Computed values

Task: estimate the r2SCAN+rVV10 result for non-crystalline Te-Si (47 at.% Si, balance Te) (remark: a learned potential made the glass; this method failed its lab check; its conductivities tend to be low).
Answer: AF thermal conductivity at 100 K 0.123 W m⁻¹ K⁻¹, AF thermal conductivity at 150 K 0.133 W m⁻¹ K⁻¹, AF thermal conductivity at 200 K 0.139 W m⁻¹ K⁻¹, AF thermal conductivity at 250 K 0.142 W m⁻¹ K⁻¹, AF thermal conductivity at 400 K 0.146 W m⁻¹ K⁻¹ and AF thermal conductivity at 500 K 0.147 W m⁻¹ K⁻¹

Task: estimate the r2SCAN+rVV10 result for non-crystalline LiNbO (atomic ratio Li:Nb:O = 20:20:60) (remark: a learned potential made the glass; this method failed its lab check; its conductivities tend to be low).
Answer: AF thermal conductivity at 100 K 0.395 W m⁻¹ K⁻¹, AF thermal conductivity at 150 K 0.558 W m⁻¹ K⁻¹, AF thermal conductivity at 200 K 0.673 W m⁻¹ K⁻¹, AF thermal conductivity at 250 K 0.755 W m⁻¹ K⁻¹, AF thermal conductivity at 400 K 0.889 W m⁻¹ K⁻¹ and AF thermal conductivity at 500 K 0.932 W m⁻¹ K⁻¹

Task: estimate the r2SCAN+rVV10 result for amorphous Hf77La18Si5 oxide (remark: a learned potential made the glass; this method failed its lab check; its conductivities tend to be low).
Answer: AF thermal conductivity at 600 K 0.936 W m⁻¹ K⁻¹

Q: What does r2SCAN+rVV10 give for non-crystalline gallium germanium indium zinc oxide (Ge/(Ga+Ge+In+Zn) = 0.29, In/(Ga+Ge+In+Zn) = 0.29, Zn/(Ga+Ge+In+Zn) = 0.13) (remark: a learned potential made the glass; this method failed its lab check; its conductivities tend to be low)?
A: The AF thermal conductivity at 100 K is 0.411 W m⁻¹ K⁻¹, the AF thermal conductivity at 150 K is 0.533 W m⁻¹ K⁻¹, the AF thermal conductivity at 200 K is 0.612 W m⁻¹ K⁻¹, the AF thermal conductivity at 250 K is 0.667 W m⁻¹ K⁻¹, the AF thermal conductivity at 400 K is 0.753 W m⁻¹ K⁻¹ and the AF thermal conductivity at 500 K is 0.780 W m⁻¹ K⁻¹.

Task: estimate the r2SCAN+rVV10 result for non-crystalline Sb-Se-Te-Ge (25 at.% Se, 21 at.% Te and 11 at.% Ge, balance Sb) (remark: a learned potential made the glass; this method failed its lab check; its conductivities tend to be low).
Answer: AF thermal conductivity at 100 K 0.147 W m⁻¹ K⁻¹, AF thermal conductivity at 150 K 0.154 W m⁻¹ K⁻¹, AF thermal conductivity at 200 K 0.156 W m⁻¹ K⁻¹, AF thermal conductivity at 250 K 0.157 W m⁻¹ K⁻¹, AF thermal conductivity at 400 K 0.159 W m⁻¹ K⁻¹ and AF thermal conductivity at 500 K 0.159 W m⁻¹ K⁻¹

Q: What does r2SCAN+rVV10 give for amorphous Al62Si28Zr10 oxide (remark: a learned potential made the glass; this method failed its lab check; its conductivities tend to be low)?
A: The AF thermal conductivity at 100 K is 0.472 W m⁻¹ K⁻¹, the AF thermal conductivity at 150 K is 0.711 W m⁻¹ K⁻¹, the AF thermal conductivity at 200 K is 0.890 W m⁻¹ K⁻¹, the AF thermal conductivity at 250 K is 1.02 W m⁻¹ K⁻¹, the AF thermal conductivity at 400 K is 1.24 W m⁻¹ K⁻¹ and the AF thermal conductivity at 500 K is 1.32 W m⁻¹ K⁻¹.

Q: What does r2SCAN+rVV10 give for non-crystalline zinc silicon oxide (Si/(Zn+Si) = 0.27) (remark: a learned potential made the glass; this method failed its lab check; its conductivities tend to be low)?
A: The AF thermal conductivity at 100 K is 0.417 W m⁻¹ K⁻¹, the AF thermal conductivity at 150 K is 0.524 W m⁻¹ K⁻¹, the AF thermal conductivity at 200 K is 0.592 W m⁻¹ K⁻¹, the AF thermal conductivity at 250 K is 0.638 W m⁻¹ K⁻¹, the AF thermal conductivity at 400 K is 0.712 W m⁻¹ K⁻¹ and the AF thermal conductivity at 500 K is 0.736 W m⁻¹ K⁻¹.

Q: What does r2SCAN+rVV10 give for non-crystalline IZO (Zn:In = 67:33) (remark: a learned potential made the glass; this method failed its lab check; its conductivities tend to be low)?
A: The AF thermal conductivity at 600 K is 0.873 W m⁻¹ K⁻¹.

Q: What does r2SCAN+rVV10 give for amorphous Al2O3–ZrO2 (90.5 mol% Al2O3, 9.5 mol% ZrO2) (remark: a learned potential made the glass; this method failed its lab check; its conductivities tend to be low)?
A: The AF thermal conductivity at 600 K is 1.87 W m⁻¹ K⁻¹.

Task: estimate the r2SCAN+rVV10 result for non-crystalline tin aluminum oxide (Sn$_{0.8}$Al$_{0.2}$O$_{1.9}$) (remark: a learned potential made the glass; this method failed its lab check; its conductivities tend to be low).
Answer: AF thermal conductivity at 600 K 0.989 W m⁻¹ K⁻¹

Task: estimate the r2SCAN+rVV10 result for amorphous Ge23In5Te72 (remark: a learned potential made the glass; this method failed its lab check; its conductivities tend to be low).
Answer: AF thermal conductivity at 600 K 0.128 W m⁻¹ K⁻¹

Q: What does r2SCAN+rVV10 give for amorphous Si82H18 at 2.229 g/cm³ (remark: a learned potential made the glass; this method failed its lab check; its conductivities tend to be low)?
A: The AF thermal conductivity at 100 K is 0.391 W m⁻¹ K⁻¹, the AF thermal conductivity at 150 K is 0.508 W m⁻¹ K⁻¹, the AF thermal conductivity at 200 K is 0.577 W m⁻¹ K⁻¹, the AF thermal conductivity at 250 K is 0.620 W m⁻¹ K⁻¹, the AF thermal conductivity at 400 K is 0.676 W m⁻¹ K⁻¹ and the AF thermal conductivity at 500 K is 0.692 W m⁻¹ K⁻¹.

Task: estimate the r2SCAN+rVV10 result for non-crystalline zinc tellurium oxide (Zn$_{0.19}$Te$_{0.81}$O$_{1.81}$) (remark: a learned potential made the glass; this method failed its lab check; its conductivities tend to be low).
Answer: AF thermal conductivity at 100 K 0.305 W m⁻¹ K⁻¹, AF thermal conductivity at 150 K 0.385 W m⁻¹ K⁻¹, AF thermal conductivity at 200 K 0.441 W m⁻¹ K⁻¹, AF thermal conductivity at 250 K 0.481 W m⁻¹ K⁻¹, AF thermal conductivity at 400 K 0.547 W m⁻¹ K⁻¹ and AF thermal conductivity at 500 K 0.568 W m⁻¹ K⁻¹

Q: What does r2SCAN+rVV10 give for amorphous As25Te49Se26 (remark: a learned potential made the glass; this method failed its lab check; its conductivities tend to be low)?
A: The AF thermal conductivity at 100 K is 0.126 W m⁻¹ K⁻¹, the AF thermal conductivity at 150 K is 0.130 W m⁻¹ K⁻¹, the AF thermal conductivity at 200 K is 0.132 W m⁻¹ K⁻¹, the AF thermal conductivity at 250 K is 0.133 W m⁻¹ K⁻¹, the AF thermal conductivity at 400 K is 0.134 W m⁻¹ K⁻¹ and the AF thermal conductivity at 500 K is 0.134 W m⁻¹ K⁻¹.

Q: What does r2SCAN+rVV10 give for non-crystalline IGTO (Sn:In:Ga = 44:39:17) (remark: a learned potential made the glass; this method failed its lab check; its conductivities tend to be low)?
A: The AF thermal conductivity at 600 K is 0.885 W m⁻¹ K⁻¹.

Task: estimate the r2SCAN+rVV10 result for non-crystalline Se-As-Ge-Te (17 at.% As, 14 at.% Ge and 12 at.% Te, balance Se) (remark: a learned potential made the glass; this method failed its lab check; its conductivities tend to be low).
Answer: AF thermal conductivity at 100 K 0.128 W m⁻¹ K⁻¹, AF thermal conductivity at 150 K 0.135 W m⁻¹ K⁻¹, AF thermal conductivity at 200 K 0.138 W m⁻¹ K⁻¹, AF thermal conductivity at 250 K 0.139 W m⁻¹ K⁻¹, AF thermal conductivity at 400 K 0.141 W m⁻¹ K⁻¹ and AF thermal conductivity at 500 K 0.141 W m⁻¹ K⁻¹

Q: What does r2SCAN+rVV10 give for non-crystalline SiAlON (27.2 at.% Si, 10 at.% Al, 49.6 at.% O and 13.2 at.% N) (remark: a learned potential made the glass; this method failed its lab check; its conductivities tend to be low)?
A: The AF thermal conductivity at 600 K is 1.29 W m⁻¹ K⁻¹.

Task: estimate the r2SCAN+rVV10 result for non-crystalline SiSrAlON (24.1 at.% Si, 14.8 at.% Sr, 3.4 at.% Al, 36.9 at.% O and 20.8 at.% N) (remark: a learned potential made the glass; this method failed its lab check; its conductivities tend to be low).
Answer: AF thermal conductivity at 100 K 0.357 W m⁻¹ K⁻¹, AF thermal conductivity at 150 K 0.482 W m⁻¹ K⁻¹, AF thermal conductivity at 200 K 0.570 W m⁻¹ K⁻¹, AF thermal conductivity at 250 K 0.634 W m⁻¹ K⁻¹, AF thermal conductivity at 400 K 0.747 W m⁻¹ K⁻¹ and AF thermal conductivity at 500 K 0.787 W m⁻¹ K⁻¹

Q: What does r2SCAN+rVV10 give for non-crystalline silicon phosphorus magnesium oxide (P/(Si+P+Mg) = 0.15, Mg/(Si+P+Mg) = 0.14) (remark: a learned potential made the glass; this method failed its lab check; its conductivities tend to be low)?
A: The AF thermal conductivity at 100 K is 0.458 W m⁻¹ K⁻¹, the AF thermal conductivity at 150 K is 0.634 W m⁻¹ K⁻¹, the AF thermal conductivity at 200 K is 0.756 W m⁻¹ K⁻¹, the AF thermal conductivity at 250 K is 0.844 W m⁻¹ K⁻¹, the AF thermal conductivity at 400 K is 1.00 W m⁻¹ K⁻¹ and the AF thermal conductivity at 500 K is 1.06 W m⁻¹ K⁻¹.

Q: What does r2SCAN+rVV10 give for non-crystalline aluminum yttrium zirconium lanthanum oxide (Y/(Al+Y+Zr+La) = 0.15, Zr/(Al+Y+Zr+La) = 0.13, La/(Al+Y+Zr+La) = 0.1) (remark: a learned potential made the glass; this method failed its lab check; its conductivities tend to be low)?
A: The AF thermal conductivity at 100 K is 0.447 W m⁻¹ K⁻¹, the AF thermal conductivity at 150 K is 0.646 W m⁻¹ K⁻¹, the AF thermal conductivity at 200 K is 0.792 W m⁻¹ K⁻¹, the AF thermal conductivity at 250 K is 0.898 W m⁻¹ K⁻¹, the AF thermal conductivity at 400 K is 1.08 W m⁻¹ K⁻¹ and the AF thermal conductivity at 500 K is 1.13 W m⁻¹ K⁻¹.

Q: What does r2SCAN+rVV10 give for amorphous Si77P23 oxide (remark: a learned potential made the glass; this method failed its lab check; its conductivities tend to be low)?
A: The AF thermal conductivity at 100 K is 0.436 W m⁻¹ K⁻¹, the AF thermal conductivity at 150 K is 0.604 W m⁻¹ K⁻¹, the AF thermal conductivity at 200 K is 0.722 W m⁻¹ K⁻¹, the AF thermal conductivity at 250 K is 0.808 W m⁻¹ K⁻¹, the AF thermal conductivity at 400 K is 0.964 W m⁻¹ K⁻¹ and the AF thermal conductivity at 500 K is 1.02 W m⁻¹ K⁻¹.

Q: What does r2SCAN+rVV10 give for amorphous Sb60Se40 (remark: a learned potential made the glass; this method failed its lab check; its conductivities tend to be low)?
A: The AF thermal conductivity at 100 K is 0.166 W m⁻¹ K⁻¹, the AF thermal conductivity at 150 K is 0.175 W m⁻¹ K⁻¹, the AF thermal conductivity at 200 K is 0.178 W m⁻¹ K⁻¹, the AF thermal conductivity at 250 K is 0.180 W m⁻¹ K⁻¹, the AF thermal conductivity at 400 K is 0.182 W m⁻¹ K⁻¹ and the AF thermal conductivity at 500 K is 0.182 W m⁻¹ K⁻¹.

Task: estimate the r2SCAN+rVV10 result for non-crystalline Ge-Se-Sb-Te (28 at.% Se, 17 at.% Sb and 10 at.% Te, balance Ge) (remark: a learned potential made the glass; this method failed its lab check; its conductivities tend to be low).
Answer: AF thermal conductivity at 600 K 0.183 W m⁻¹ K⁻¹

Task: estimate the r2SCAN+rVV10 result for amorphous Ga20S44Se36 (remark: a learned potential made the glass; this method failed its lab check; its conductivities tend to be low).
Answer: AF thermal conductivity at 600 K 0.166 W m⁻¹ K⁻¹

Q: What does r2SCAN+rVV10 give for non-crystalline indium silicon gallium tungsten oxide (Si/(In+Si+Ga+W) = 0.21, Ga/(In+Si+Ga+W) = 0.11, W/(In+Si+Ga+W) = 0.07) (remark: a learned potential made the glass; this method failed its lab check; its conductivities tend to be low)?
A: The AF thermal conductivity at 600 K is 0.769 W m⁻¹ K⁻¹.

Q: What does r2SCAN+rVV10 give for non-crystalline silicon magnesium aluminum oxide (Mg/(Si+Mg+Al) = 0.28, Al/(Si+Mg+Al) = 0.11) (remark: a learned potential made the glass; this method failed its lab check; its conductivities tend to be low)?
A: The AF thermal conductivity at 100 K is 0.472 W m⁻¹ K⁻¹, the AF thermal conductivity at 150 K is 0.676 W m⁻¹ K⁻¹, the AF thermal conductivity at 200 K is 0.818 W m⁻¹ K⁻¹, the AF thermal conductivity at 250 K is 0.918 W m⁻¹ K⁻¹, the AF thermal conductivity at 400 K is 1.09 W m⁻¹ K⁻¹ and the AF thermal conductivity at 500 K is 1.15 W m⁻¹ K⁻¹.

Task: estimate the r2SCAN+rVV10 result for non-crystalline Te-Sb-Se-Ge (18 at.% Sb, 17 at.% Se and 14 at.% Ge, balance Te) (remark: a learned potential made the glass; this method failed its lab check; its conductivities tend to be low).
Answer: AF thermal conductivity at 100 K 0.127 W m⁻¹ K⁻¹, AF thermal conductivity at 150 K 0.132 W m⁻¹ K⁻¹, AF thermal conductivity at 200 K 0.133 W m⁻¹ K⁻¹, AF thermal conductivity at 250 K 0.134 W m⁻¹ K⁻¹, AF thermal conductivity at 400 K 0.135 W m⁻¹ K⁻¹ and AF thermal conductivity at 500 K 0.135 W m⁻¹ K⁻¹

Q: What does r2SCAN+rVV10 give for amorphous Si95Al5 oxynitride with 37% N (remark: a learned potential made the glass; this method failed its lab check; its conductivities tend to be low)?
A: The AF thermal conductivity at 100 K is 0.429 W m⁻¹ K⁻¹, the AF thermal conductivity at 150 K is 0.641 W m⁻¹ K⁻¹, the AF thermal conductivity at 200 K is 0.797 W m⁻¹ K⁻¹, the AF thermal conductivity at 250 K is 0.913 W m⁻¹ K⁻¹, the AF thermal conductivity at 400 K is 1.12 W m⁻¹ K⁻¹ and the AF thermal conductivity at 500 K is 1.20 W m⁻¹ K⁻¹.

Q: What does r2SCAN+rVV10 give for non-crystalline tantalum aluminum oxide (Al/(Ta+Al) = 0.32) (remark: a learned potential made the glass; this method failed its lab check; its conductivities tend to be low)?
A: The AF thermal conductivity at 600 K is 0.861 W m⁻¹ K⁻¹.

Q: What does r2SCAN+rVV10 give for non-crystalline silicon phosphorus oxide (Si$_{0.78}$P$_{0.22}$O$_{2.11}$) (remark: a learned potential made the glass; this method failed its lab check; its conductivities tend to be low)?
A: The AF thermal conductivity at 600 K is 1.08 W m⁻¹ K⁻¹.

Task: estimate the r2SCAN+rVV10 result for non-crystalline zirconium titanium yttrium oxide (Ti/(Zr+Ti+Y) = 0.22, Y/(Zr+Ti+Y) = 0.21) (remark: a learned potential made the glass; this method failed its lab check; its conductivities tend to be low).
Answer: AF thermal conductivity at 600 K 1.21 W m⁻¹ K⁻¹

Task: estimate the r2SCAN+rVV10 result for non-crystalline hafnium barium oxide (Ba/(Hf+Ba) = 0.3) (remark: a learned potential made the glass; this method failed its lab check; its conductivities tend to be low).
Answer: AF thermal conductivity at 100 K 0.338 W m⁻¹ K⁻¹, AF thermal conductivity at 150 K 0.443 W m⁻¹ K⁻¹, AF thermal conductivity at 200 K 0.521 W m⁻¹ K⁻¹, AF thermal conductivity at 250 K 0.577 W m⁻¹ K⁻¹, AF thermal conductivity at 400 K 0.665 W m⁻¹ K⁻¹ and AF thermal conductivity at 500 K 0.692 W m⁻¹ K⁻¹